Calculations on polar orthorhombic HfO2 with Ti substituting for 12.5% of the cations (uniform switching through the tetragonal structure, (001) film, ε_biax = 0%, one quasirandom Hf28Ti4O64 cell) with HSE06 on r2SCAN+rVV10 geometries yield a computed band gap (at the transition state) of 4.80 eV. Calculations on an O atom (bonded to 3 Ga; 2.94 Å from the defect) at interstitial H (charge -1; as a hydroxyl; nearest metals Ga at 2.4 Å, Ga at 2.5 Å, Ga at 2.6 Å, Ga at 3.1 Å and Ga at 3.2 Å) in a-GaZnO (Ga:Zn = 5:1) with DFT-r2SCAN (remark: not checked against measurements; a learned potential made the glass; metals trap two of the electrons; includes a lasting rearrangement of the glass; without the cell's charged background, about 0.2 eV higher per unit of positive charge; with the core hole its sign may differ) yield an initial-state O 1s binding-energy shift (relative to its element's mean in the defect-free film) of 0.38 eV and an initial-state O 1s binding-energy shift (relative to the same atom without the defect) of 0.21 eV. With binary-encounter-Bethe (BEB) theory on Hartree-Fock orbitals with an ωB97M-V threshold, we obtain for gaseous As(NEtMe)2(OH) (name: bis(ethylmethylamino)(hydroxy)arsine) (remark: not checked against measurements) an electron energy at the peak of the ionization cross section of 78 eV. Calculations on Pt on Si's site next to interstitial Li in diamond cubic Si (Fd-3m) (charge -1, spin 1, about Cs symmetry, nucleus: Si with 1 Pt at 2.35 Å, 3 Si at 2.35 to 2.40 Å and 1 Li at 2.69 Å, 2.35 Å from the atom with the most spin, mean of 2 alike) with DD-PBE0 on HSE06 geometries (remark: the ground state is unsure; sensitive to the k-mesh; rough, as it's sensitive to the k-mesh; the isotropic part lacks core polarization) yield an isotropic ²⁹Si hyperfine coupling a of -66.5 MHz and an axial ²⁹Si hyperfine coupling b (A∥ = a + 2b) of -9.30 MHz. Calculations on the ligand transfer F* + Hhfac → hfac* + HF, which hands hfac to a top Al atom (originally bonded to 2 O and 2 F) on fluorinated α-phase Al2O3(0001) with 10.2 F per square nanometre (simulation cell with a 1.37 nm² cross-section parallel to the surface) with HSE06-D3(BJ)//r2SCAN+rVV10 (remark: not checked against measurements; the starting site has a lower form) yield an energy of the most strongly bound state found (relative to the separated reactants) of -1.28 eV and a reaction energy (from the most strongly bound state found to the separated products) of 0.66 eV. Calculations on an In atom (neighbours O at 2.17, 2.21, 2.24, 2.25 and 2.26 Å; H at 1.85 Å; nearest metal Ga at 3.20 Å; 1.85 Å from the defect) at an O vacancy with one H 3.7 Å away (charge -1; as H on metal; the missing O was bonded to 4 In; the metals nearest to the vacant site are Ga at 1.7 Å, In at 1.7 Å, In at 1.8 Å, In at 3.2 Å and Zn at 3.6 Å) in amorphous In-Ga-Zn oxide (In:Ga:Zn = 4:1:1) with LAK on r2SCAN geometries (remark: such values missed their lab check, which had only other elements; a learned potential made the glass; it may ionize in a larger cell; metals trap two of the electrons, and in HSE06 such forms are almost never as stable as charge +1) yield a quadrupole coupling C_Q of ¹¹⁵In of 166 MHz and a field-gradient asymmetry η of 0.75. With rev-vdW-DF2 on r2SCAN+rVV10 geometries, we obtain for the reaction Si-O + CH3OH → Si-OCH3 + H-O of one molecule with one Si-O bond in amorphous silicon oxycarbide with 9% C and no H (modelled as Si42C10O64) (at one 1.67 Å bond picked as typical, with the attacked Si bonded to 3 O and 1 C, and the leaving O to 2 Si at an angle of 131° to the bond) (remark: the same calculation in r2SCAN+rVV10 missed its lab check on reaction energies; the glass is a bond-switching model) a reaction energy (from the free gas and the empty glass, negative if favourable) of 0.95 eV. Calculations on an O atom (bonded to 3 Ga at 1.81 to 1.99 Å) in a-Ga2O3 (pristine, quenched model 8) with LAK on r2SCAN geometries (remark: such values missed their lab check; a learned potential made the glass) yield a quadrupole coupling C_Q of ¹⁷O of 3.29 MHz. With rev-vdW-DF2, we obtain for SiH3N(CH3)2 adsorbed on the Si-terminated (011) surface of MnP-type RhSi (axes b < a < c) with 7.6 Cl per nm² adsorbed beforehand (1.58 nm² of surface per periodic cell) (remark: the layer rearranges into a higher form than its reference, and a lower one may exist) a longest Si-H bond length within the adsorbate of 1.71 Å. Calculations on CH2C(ads) → CH2(ads) + C(ads) on Al-terminated NiAl(100) with r2SCAN+rVV10//rev-vdW-DF2 (remark: the same calculation in rev-vdW-DF2 missed its lab check) yield an activation barrier from the adsorbed reactant of 1.52 eV. Calculations on S on N's site next to interstitial H in BN (F-43m) (charge 0, atom: N with 4 B at 1.54 to 1.57 Å, 1.9 Å from the defect) with PBEsol ΔSCF on r2SCAN geometries (remark: such values missed their lab check) yield a core-level N 1s binding-energy shift (relative to the perfect crystal) of -0.42 eV. With DFT-r2SCAN, we obtain for a free-standing 5.01 nm thick (100) film of Ir (Fm-3m) (26 atomic layers, 300 K, current along [011], by projection on atomic spheres) a share of the ballistic conductance (layer 7 from the top) of 3.9 %, a share of the ballistic conductance (layer 8 from the top) of 3.9 %, a share of the ballistic conductance (layer 9 from the top) of 3.8 %, a share of the ballistic conductance (layer 10 from the top) of 3.8 %, a share of the ballistic conductance (layer 11 from the top) of 3.9 % and a share of the ballistic conductance (layer 12 from the top) of 3.9 %. With r2SCAN ΔSCF, we obtain for the V_O–V_O center in zircon (ZrSiO4) (charge -2, atom: O with 1 Si at 1.59 Å and 1 Zr at 2.02 Å, 4.3 Å from the defect) (remark: such values missed their lab check) a core-level O 1s binding-energy shift (relative to the perfect crystal) of -1.23 eV, an initial-state part of the O 1s shift (relative to the perfect crystal) of -1.23 eV and a final-state (screening) part of the O 1s shift (relative to the perfect crystal) of 0.00 eV. With rev-vdW-DF2//r2SCAN+rVV10, we obtain for the etch step (*Ge)(*GeH)2Ge(OH) + H2O(g) → (*Ge)(*GeH)Ge(OH)2 + *GeH2 (H2O breaking the Ge-Ge chain bond) on H/Ge(110) at a coverage of one H on every top-layer Ge atom (computational cell spanning 1.36 nm² in the surface plane) (remark: r2SCAN+rVV10 missed its lab check on barriers) an activation barrier (from the adsorbed state) of 2.05 eV, a transition-state energy (relative to the separated reactants) of 1.70 eV and a reverse barrier of 0.78 eV. Calculations on an O atom (bonded to 1 In, 2 Ga and 1 Zn; 3.71 Å from the defect) at interstitial H (charge +1; as a hydroxyl; nearest metals Ga at 2.5 Å, Ga at 2.5 Å, Zn at 2.6 Å, In at 2.7 Å and In at 2.7 Å) in amorphous mixed oxide of indium, gallium and zinc in the atomic proportions 2:1:2 with LAK on r2SCAN geometries (remark: such values missed their lab check; a learned potential made the glass; includes a lasting rearrangement of the glass) yield a quadrupole coupling C_Q of ¹⁷O of -1.86 MHz. With RPBE//rev-vdW-DF2, we obtain for AlH3(N(CH3)3) adsorbed on Al-terminated D023-ZrAl3(110) (remark: the same calculation in rev-vdW-DF2 missed its lab check on binding energies; some starts fell apart, so it may be short-lived) a harmonic free energy of adsorption at 10 Pa (200 °C) of 0.42 eV, a harmonic free energy of adsorption at 10 Pa (300 °C) of 0.69 eV and a harmonic free energy of adsorption at 10 Pa (400 °C) of 0.96 eV. With PBEsol on rescaled r2SCAN geometries, we obtain for cleavage fracture along a (001) sheet of C_i defects in moly disilicide (I4/mmm, No. 139) (C11b-type structure, C coverage 2.44 nm⁻² (1 per 4 in-plane primitive cells), neutral supercell, cut across a 1.33 Å interplanar gap, both faces Si-terminated) (remark: not checked against measurements) a change in the rigid work of separation per C atom (from the pure crystal's) of -2.87 eV, a peak traction (in rigid separation, estimated at r2SCAN's peak opening) of 31.0 GPa and a relative change in the peak traction (from the pure crystal's, estimated at r2SCAN's peak opening) of -13.5 %. Calculations on an Ag_Ga center in alpha-gallium mononitride (charge +1, spin 3/2, about C3v symmetry, nucleus: Ga with 4 N at 1.94 to 1.95 Å, 6.1 Å from the atom with the most spin, mean of 6 alike) with PBEsol on HSE06 geometries (remark: the isotropic part lacks core polarization) yield an isotropic ⁶⁹Ga hyperfine coupling a of -2.55 MHz and an axial ⁶⁹Ga hyperfine coupling b (A∥ = a + 2b) of 0.23 MHz. With DFT-r2SCAN, we obtain for 4H-SiC (P63mc) with Mn on 6.25% of the Si sites (3.0×10²¹ cm⁻³) (periodic array of neutral dopants, site beside 4 C (quasi-cubic), at the undoped r2SCAN lattice, site symmetry 3m, no spin-orbit coupling) (remark: not checked against measurements; another form is close in energy, and other methods may prefer it) a computed mean energy of the lowest majority-spin impurity band in the gap (above the valence band edge) of 1.04 eV, a computed bottom of the lowest majority-spin impurity band in the gap (above the valence band edge) of 0.55 eV, a computed top of the lowest majority-spin impurity band in the gap (above the valence band edge) of 1.58 eV, a filling of the lowest majority-spin impurity band in the gap of 94 %, a share on Mn of the lowest majority-spin impurity band in the gap of 58 % and a share on Mn's neighbors of the lowest majority-spin impurity band in the gap of 22 %. Calculations on vacancy-mediated Zn diffusion on the Sc sublattice in cubic scandium(III) oxide (Ia-3, No. 206) (path: the lowest for long-range travel, charge -4) with DFT-PBEsol (remark: the pair may not be bound; not checked against measurements) yield a migration barrier of 2.22 eV. With rev-vdW-DF2, we obtain for solid Cr(C9H21OSi)4 (C9H21OSi has SMILES CC(C)(C)[Si](C)([O-])C(C)(C)C) (molecular crystal, space group C2/c, 2 formula units per primitive cell, an ordered model of a disordered crystal) (remark: this method missed its lab check on differences between like compounds; this functional's sublimation energies depend on the pseudopotentials) a static sublimation energy (no vibrations) of 188.1 kJ/mol, a sublimation enthalpy at 298 K (estimated as the static energy minus 2RT) of 183.1 kJ/mol, an energy to separate the crystal into unrelaxed molecules of 196.9 kJ/mol and an energy change of a free molecule on relaxing from its shape in the crystal of -8.8 kJ/mol. With r2SCAN+rVV10, we obtain for tetragonal (P42/nmc) Hf0.5Zr0.5O2 with La on 6.25% of the cation sites, Gd on 6.25% of the cation sites and compensating vacancies on 3.12% of the O sites (stress-free, one quasi-random Hf14Zr14La2Gd2O62 cell) (remark: not checked against measurements; the tetragonal cell is distorted, and is tetragonal only on average) a mean optical permittivity of 4.84. With DFT-HSE06, we obtain for the La_Zr–Ti_Hf center in hafnium zirconate (Pc, No. 7) (polar orthorhombic phase, Hf and Zr in alternate (001) planes, charge -2, spin 1/2, about C1 symmetry, nucleus: La with 8 O at 2.21 to 2.83 Å, part of the defect, 3.58 Å from the atom with the most spin) (remark: hardly checked against measurements for such a metal; the isotropic part lacks core polarization) an isotropic ¹³⁹La hyperfine coupling a of -3.09 MHz and an axial ¹³⁹La hyperfine coupling b (A∥ = a + 2b) of 0.25 MHz. With DFT-r2SCAN, we obtain for the H-P pair (interstitial H and P on Mo's site) in Mo (Im-3m) (108-site supercell, 2.08 Å apart, sharing no host neighbours, H beside 3 Mo) a change in the relaxation volume on pairing of 0.8 Å³, a largest displacement of a host atom of 0.08 Å, a Bader charge of H of -0.44 e, a shortest H-Mo distance of 1.85 Å, a Bader charge of P of -0.91 e and a shortest P-Mo distance of 2.49 Å. Calculations on the abstraction YCl3(g) + CH3(g) → YCl2(g) + CH3Cl(g) with ωB97X-D3(BJ) yield a reaction entropy at 298 K and 1 bar of 7.8 J/(mol K) and a zero-point contribution to the reaction enthalpy of 18.8 kJ/mol. Calculations on HF-mediated Si–O bond scission in the SiO2 model cluster Si(OH)F2-OSiH3 in water (etchant at 1 mol/L, no additional explicit waters, associative path) with ωB97M-V/C-PCM//B3LYP-D4 (remark: this method missed its lab check) yield a Gibbs energy barrier at 25 °C (largest rise from the reactants or any minimum reached first) of 101.0 kJ/mol and a log10 of the Eyring rate per bond in s⁻¹ (25 °C, 1 mol/L of etchant) of -4.9. With rev-vdW-DF2//r2SCAN+rVV10, we obtain for the reaction Zr* + 4 F* + 3 Hacnac(g) → Zr vacancy + ZrF(acnac)3(g) + 3 HF(g) (acnac = 4-iminopent-2-en-2-olate) at a top Zr atom (originally bonded to 6 F) on (100) face of β-ZrF4 (simulation cell with a 1.54 nm² cross-section parallel to the surface) (remark: r2SCAN+rVV10 missed its lab check on which materials etch) an overall reaction energy per atom removed of 3.23 eV. Calculations on Rh on Si's site in β-Si3N4 (P63/m) (charge +1, no free-carrier scattering, 1e20 defects/cm³, averaged over directions) with PBEsol (partly with r2SCAN force constants) + T-matrix and Boltzmann transport (remark: the same calculation in r2SCAN missed its lab check on dopants that give free carriers; the defect's scattering is probably a little low; may not be converged in the phonon mesh; this method makes the pure crystal's conductivity far too high) yield an added thermal resistivity at 300 K of 13 m K/kW. With DFT-r2SCAN, we obtain for an O atom (bonded to 3 In and 1 Zn; 2.85 Å from the defect) at an O vacancy with one H 2.4 Å away (charge -1; as H on metal; the missing O was bonded to 3 In and 1 Ga; the metals nearest to the vacant site are Ga at 1.4 Å, In at 1.9 Å, In at 2.1 Å, In at 2.5 Å and Ga at 3.4 Å) in a-InGaZnO4 (remark: not checked against measurements; a learned potential made the glass; it may ionize in a larger cell; metals trap two of the electrons, and in HSE06 such forms are almost never as stable as charge +1; without the cell's charged background, about 0.2 eV higher per unit of positive charge; with the core hole its sign may differ) an initial-state O 1s binding-energy shift (relative to its element's mean in the defect-free film) of -0.38 eV and an initial-state O 1s binding-energy shift (relative to the same atom without the defect) of 0.12 eV. Calculations on the vapor-phase exchange reaction of W(CH3)6 with SiH3N(CH3)2 yielding W(N(CH3)2)(CH3)5 and SiH3CH3 with ωB97M-V//ωB97X-D3(BJ) (remark: not checked against measurements) yield an activation enthalpy at 298 K (from separated reactants, singlet path) of 139.5 kJ/mol. With DFT-r2SCAN, we obtain for a Ga atom (neighbours O at 1.83, 1.84 and 1.87 Å; H at 1.59 Å; nearest metal Ga at 2.90 Å; 1.59 Å from the defect) at an O vacancy holding one H (charge +1; as H on metal; the missing O was bonded to 2 Ga and 1 Zn; nearest metals Ga at 1.7 Å, Zn at 2.0 Å, Ga at 2.5 Å, Zn at 2.9 Å and Ga at 3.1 Å) in a-GaZnO (Ga:Zn = 2:1) (remark: such values missed their lab check; a learned potential made the glass; includes a lasting rearrangement of the glass) a quadrupole coupling C_Q of ⁷¹Ga of 12.7 MHz and a field-gradient asymmetry η of 0.16. With DFT-HSE06, we obtain for a Ge atom (bonded to 3 Si at 2.41 to 2.46 Å; 3.5 Å from the defect's centre; 0.5 Å into the Si0.5Ge0.5 from the interface) at a Si vacancy (charge -2; 2.0 Å into the Si from the interface) in a stack of pseudomorphic Si0.5Ge0.5 on Si(001) (remark: one small model of the interface) an intrinsic-atomic-orbital (IAO) charge of Ge (ground state) of -0.23 e.